[RPBE] H at the Rh(111)/α-quartz SiO2(0001) coincidence interface with O-terminated SiO2, A = 0.81 nm² per solute, coincidence lattice of 13:4 surface meshes, azimuthal rotation 13.9°, SiO2 strained by -1.5% and -1.5% (remark: the same calculation in r2SCAN missed its lab check; an idealized interface, with no sites tried inside the SiO2; the fracture surfaces are metastable; the bare oxygen-rich face may have a lower form): change in ideal work of separation per segregant atom, Rice-Wang thermodynamic model, segregant on the Rh fracture surface (negative if embrittling) = 0.40 eV
[r2SCAN] Cl on the Al sublattice at the Σ3 (112)[1-10] symmetric tilt GB of Cu3Au-structured Al3Sc, 1.64 nm² per solute atom (remark: not checked against measurements; the host has moments that may be an artifact; the cut leaves faces that lie above the crystal's plain ones): Rice-Wang change in cleavage work per impurity atom (negative when embrittling), impurity left in place on cleavage = -2.59 eV, W_sep(segregated) − W_sep(clean), as-cleaved solute position = -0.25 J/m^2, energy to transfer the solute from a substitutional site in bulk Al3Sc to the free-surface site where cleavage leaves it = -4.11 eV
[RPBE] interstitial H at the Σ9 (221)[1-10] STGB in RuAl (CsCl type), 0.80 nm² per solute atom (remark: not checked against measurements): Rice-Wang change in cleavage work per impurity atom (negative when embrittling), impurity left in place on cleavage = -0.56 eV
[RPBE] Zn at a Σ = 5 (001) twist boundary in fcc Cu, 0.64 nm² per solute atom (remark: only its sign in r2SCAN was checked against measurements): solute-induced change in the work of separation per solute atom in the Rice-Wang model, lowest-energy site on either fracture surface (negative = embrittling) = -0.11 eV
[r2SCAN] C11b-WSi2 (114)[1-10] STGB with interstitial F, 0.82 nm² per solute atom (remark: not checked against measurements): solute-induced change in the work of separation per solute atom in the Rice-Wang model, lowest-energy site on either fracture surface (negative = embrittling) = -3.41 eV, solute-induced change in work of separation, with the solute at its most stable site on either fracture surface = -0.67 J/m^2, E(solute at its most stable site on either fracture surface) − E(solute on an interstitial site in bulk WSi2) = -7.03 eV
[r2SCAN] Ti at the coincidence interface of Al(111) with Ti-terminated TiN(111), one solute atom per 0.90 nm², matched at 13:12 surface cells, rotated by 16.1°, TiN strained by -1.7% and -1.7% (remark: this method missed its lab check; an idealized interface, with no sites tried inside the TiN; may depend on the cell's size; the fracture surfaces are metastable; the conductor would break within itself first): ΔW_sep per solute atom (Rice-Wang), solute on the TiN fracture surface, negative for embrittlement = 1.95 eV, change in interfacial work of separation ΔW_sep per area, solute on the TiN side after fracture = 0.35 J/m^2
[RPBE] Mo Σ5 (001) twist GB (bcc) with Si, 0.99 nm² per solute atom (remark: only its sign in r2SCAN was checked against measurements): Rice-Wang change in cleavage work per impurity atom (negative when embrittling), impurity left in place on cleavage = -0.31 eV
[r2SCAN] Ru-site Mn at the commensurate RuAl(110)/TiN(111) heterointerface, N-terminated on the TiN side, A = 1.64 nm² per solute, coincidence lattice of 13:21 surface meshes, azimuthal rotation 11.3°, TiN strained by 1.7% and -1.2% (remark: this method missed its lab check; an idealized interface, with no sites tried inside the TiN; the host has moments that may be an artifact): ΔW_sep per solute atom (Rice-Wang), solute on the TiN fracture surface, negative for embrittlement = -0.14 eV, change in interfacial work of separation ΔW_sep per area, solute on the TiN side after fracture = -0.01 J/m^2
[RPBE] fcc Al symmetric tilt Σ5 (210)/[001] GB with Cu solute, 0.89 nm² per solute atom (remark: only its sign in r2SCAN was checked against measurements): solute-induced change in the work of separation per solute atom in the Rice-Wang model, lowest-energy site on either fracture surface (negative = embrittling) = 0.27 eV
[PBEsol] Si at the Σ3 (112)[1-10] symmetric tilt grain boundary in fcc Rh, one solute atom per 0.71 nm² (remark: only its sign in r2SCAN was checked against measurements): solute-induced change in the work of separation per solute atom in the Rice-Wang model, lowest-energy site on either fracture surface (negative = embrittling) = -0.47 eV
[r2SCAN] B substituting for Si at the coincidence interface of C54 TiSi2(001) with Ta-terminated WC-type TaN(0001), one solute in every 1.38 nm², 7:19 surface cells coincident, 4.2° twist, TaN lattice strained by -1.2% and -1.8%, axes ordered from a (shortest) to c (longest) (remark: this method missed its lab check; an idealized interface, with no sites tried inside the TaN; the host has moments that may be an artifact; the conductor would break within itself first): ΔW_sep per solute atom (Rice-Wang), solute on the TaN fracture surface, negative for embrittlement = 0.33 eV, change in interfacial work of separation ΔW_sep per area, solute on the TaN side after fracture = 0.04 J/m^2
[RPBE] interstitial H at the (113) twin boundary in C54 TiSi2, one solute atom per 0.72 nm², with a the shortest axis and c the longest (remark: not checked against measurements; the fracture surfaces are metastable): solute-induced change in the work of separation per solute atom in the Rice-Wang model, lowest-energy site on either fracture surface (negative = embrittling) = -0.74 eV
[r2SCAN] interstitial H at the metastable form of the coincidence interface of Al-terminated θ-CuAl2(001) with Ta-terminated WC-type TaN(0001), A = 1.08 nm² per solute, coincidence lattice of 3:15 surface meshes, azimuthal rotation 15°, TaN strained by 0.1% and -3.7% (remark: this method missed its lab check; an idealized interface, with no sites tried inside the TaN; the clean interface may be only metastable; the fracture surfaces are metastable; the host has moments that may be an artifact; the conductor would break within itself first): ΔW_sep per solute atom (Rice-Wang), solute on the TaN fracture surface, negative for embrittlement = -1.39 eV, change in interfacial work of separation ΔW_sep per area, solute on the TaN side after fracture = -0.21 J/m^2
[r2SCAN] Cu solute at the (20-21)[1-210] symmetrical tilt grain boundary in hcp Ru, 0.72 nm² per solute atom (remark: only its sign was checked against measurements; the host has moments that may be an artifact): Rice-Wang change in cleavage work per impurity atom (negative when embrittling), impurity left in place on cleavage = -0.56 eV, W_sep(segregated) − W_sep(clean), as-cleaved solute position = -0.13 J/m^2
[PBEsol] C11b-MoSi2 (112)[1-10] STGB with interstitial O, 0.82 nm² per solute atom (remark: not checked against measurements): solute-induced change in the work of separation per solute atom in the Rice-Wang model, lowest-energy site on either fracture surface (negative = embrittling) = -2.89 eV
[PBEsol] sulfur segregated at the Mo(110)∥Ru(0001) coincidence interface, solute coverage 1 atom per 1.05 nm², 15:16 coincidence cell, 24.7° rotation, Ru strained 3% and 0.9% (remark: the same calculation in r2SCAN missed its lab check; an idealized interface, with no sites tried inside the Ru): change in ideal work of separation per segregant atom, Rice-Wang thermodynamic model, segregant on the Ru fracture surface (negative if embrittling) = -2.60 eV
[RPBE] Zn at the coincidence interface of Ru(0001) with β-Si3N4(0001), one solute atom per 1.58 nm², matched at 25:3 surface cells, rotated by 30°, Si3N4 strained by 2.6% and 2.6% (remark: the same calculation in r2SCAN missed its lab check; an idealized interface, with no sites tried inside the Si3N4; includes a transfer of charge that parted faces wouldn't have): ΔW_sep per solute atom (Rice-Wang), solute on the Si3N4 fracture surface, negative for embrittlement = 0.29 eV
[RPBE] interfacial H in the Mo(110)/Si3N4(0001) coincidence interface (beta polymorph of Si3N4), A = 1.05 nm² per solute, coincidence lattice of 15:2 surface meshes, azimuthal rotation 19.5°, Si3N4 strained by 3.6% and 1.5% (remark: the same calculation in r2SCAN missed its lab check; an idealized interface, with no sites tried inside the Si3N4; the fracture surfaces are metastable; includes a transfer of charge that parted faces wouldn't have): ΔW_sep per solute atom (Rice-Wang), solute on the Si3N4 fracture surface, negative for embrittlement = -1.19 eV
[r2SCAN] P substituting for Al at the coincidence interface of NiAl(110) with Si-terminated 3C-SiC(111), one solute atom per 1.16 nm², matched at 10:14 surface cells, rotated by 10.9°, SiC strained by 1.4% and -0.6% (remark: this method missed its lab check; an idealized interface, with no sites tried inside the SiC): ΔW_sep per solute atom (Rice-Wang), solute on the NiAl fracture surface, negative for embrittlement = 0.14 eV, change in interfacial work of separation ΔW_sep per area, solute on the NiAl side after fracture = 0.02 J/m^2
[r²SCAN+rVV10] S at the Cu(111)/h-BN interface (coherent, 2 BN layers), A = 0.66 nm² per solute, coincidence lattice of 1:1 surface meshes, azimuthal rotation 0°, BN strained by 0.7% and 0.7% (remark: the same calculation in r2SCAN missed its lab check; an idealized interface, with no sites tried inside the BN): change in ideal work of separation per segregant atom, Rice-Wang thermodynamic model, segregant on the Cu fracture surface (negative if embrittling) = -0.66 eV, change in work of separation per unit area (solute on the Cu fracture surface) = -0.16 J/m^2
[r2SCAN] fcc Ag symmetric tilt Σ5 (210)/[001] GB with Te solute, 0.75 nm² per solute atom (remark: only its sign was checked against measurements): solute-induced change in the work of separation per solute atom in the Rice-Wang model, lowest-energy site on either fracture surface (negative = embrittling) = -1.25 eV, solute-induced change in work of separation, with the solute at its most stable site on either fracture surface = -0.27 J/m^2
[RPBE] grain-boundary Zn in fcc Ir, S11 (113)[1-10] symmetric tilt boundary, 0.86 nm² per solute atom (remark: only its sign in r2SCAN was checked against measurements): Rice-Wang change in cleavage work per impurity atom (negative when embrittling), impurity left in place on cleavage = -0.75 eV
[RPBE] N at the coincidence interface between Cu(111) and N-terminated TiN(111), A = 0.66 nm² per solute, coincidence lattice of 4:3 surface meshes, azimuthal rotation 30°, TiN strained by -2.4% and -2.4% (remark: the same calculation in r2SCAN missed its lab check; an idealized interface, with no sites tried inside the TiN): ΔW_sep per solute atom (Rice-Wang), solute on the TiN fracture surface, negative for embrittlement = -1.82 eV
[r2SCAN] Si substituting for Al at the metastable form of the coincidence interface of RuAl(110) with O-terminated α-quartz SiO2(0001), A = 1.26 nm² per solute, coincidence lattice of 10:6 surface meshes, azimuthal rotation 0°, SiO2 strained by 1.1% and -1% (remark: this method missed its lab check; an idealized interface, with no sites tried inside the SiO2; the partner has distorted; the clean interface may be only metastable; may not be fully relaxed; the host has moments that may be an artifact; the interface was relaxed in a higher electronic state; the conductor would break within itself first; the fracture surfaces are metastable; the bare oxygen-rich face may have a lower form): ΔW_sep per solute atom (Rice-Wang), solute on the RuAl fracture surface, negative for embrittlement = 0.18 eV, change in interfacial work of separation ΔW_sep per area, solute on the RuAl side after fracture = 0.02 J/m^2
[PBEsol] interfacial H at coincident Cu(111)/3C-SiC(-1-1-1) (C-terminated), A = 0.72 nm² per solute, coincidence lattice of 13:9 surface meshes, azimuthal rotation 13.9°, SiC strained by -1.4% and -1.4% (remark: the same calculation in r2SCAN missed its lab check; an idealized interface, with no sites tried inside the SiC; includes a transfer of charge that parted faces wouldn't have): ΔW_sep per solute atom (Rice-Wang), solute on the SiC fracture surface, negative for embrittlement = -2.35 eV
[PBEsol] interfacial Cl at coincident Rh(111)/TiN(001), A = 1.00 nm² per solute, coincidence lattice of 16:11 surface meshes, azimuthal rotation 4.3°, TiN strained by 2.4% and -0.8% (remark: the same calculation in r2SCAN missed its lab check; an idealized interface, with no sites tried inside the TiN): change in ideal work of separation per segregant atom, Rice-Wang thermodynamic model, segregant on the Rh fracture surface (negative if embrittling) = -3.19 eV
[r2SCAN] Mn replacing Cu at the (211) twin in θ CuAl2, 0.74 nm² per solute atom (remark: not checked against measurements): solute-induced change in the work of separation per solute atom in the Rice-Wang model, lowest-energy site on either fracture surface (negative = embrittling) = 0.02 eV, solute-induced change in work of separation, with the solute at its most stable site on either fracture surface = 0.00 J/m^2, E_seg^FS (substitutional in bulk CuAl2 → lowest-energy site on either fracture surface, negative = bound) = -0.22 eV
[PBEsol] Cl at the Ir(111)/N-terminated wurtzite AlN(000-1) coincidence interface, A = 0.77 nm² per solute, coincidence lattice of 4:3 surface meshes, azimuthal rotation 30°, AlN strained by 1% and 1% (remark: the same calculation in r2SCAN missed its lab check; an idealized interface, with no sites tried inside the AlN): change in ideal work of separation per segregant atom, Rice-Wang thermodynamic model, segregant on the Ir fracture surface (negative if embrittling) = -3.79 eV
[RPBE] interfacial C at coincident Ru(0001)/TiN(001), A = 1.01 nm² per solute, coincidence lattice of 16:11 surface meshes, azimuthal rotation 4.3°, TiN strained by 3.1% and -0.2% (remark: the same calculation in r2SCAN missed its lab check; an idealized interface, with no sites tried inside the TiN): ΔW_sep per solute atom (Rice-Wang), solute on the TiN fracture surface, negative for embrittlement = 1.43 eV
[PBEsol] Ti at the coincidence interface of Mo(110) with Ti-terminated TiN(111), A = 0.98 nm² per solute, coincidence lattice of 14:13 surface meshes, azimuthal rotation 0.8°, TiN strained by 0.2% and -2.7% (remark: the same calculation in r2SCAN missed its lab check; an idealized interface, with no sites tried inside the TiN): change in ideal work of separation per segregant atom, Rice-Wang thermodynamic model, segregant on the Mo fracture surface (negative if embrittling) = -0.25 eV
[RPBE] Si at the coincidence interface of Ir(111) with N-terminated TiN(111), one solute atom per 1.02 nm², matched at 16:13 surface cells, rotated by 13.9°, TiN strained by 0.8% and 0.8% (remark: the same calculation in r2SCAN missed its lab check; an idealized interface, with no sites tried inside the TiN): change in ideal work of separation per segregant atom, Rice-Wang thermodynamic model, segregant on the Ir fracture surface (negative if embrittling) = 0.12 eV
[PBEsol] S substituting for Ni at the coincidence interface of NiAl(110) with bcc Ta(110), solute coverage 1 atom per 0.70 nm², 2:3 coincidence cell, 0° rotation, Ta strained 0.1% and 0.1% (remark: the same calculation in r2SCAN missed its lab check; an idealized interface, with no sites tried inside the Ta; the conductor would break within itself first): change in ideal work of separation per segregant atom, Rice-Wang thermodynamic model, segregant on the Ta fracture surface (negative if embrittling) = -2.30 eV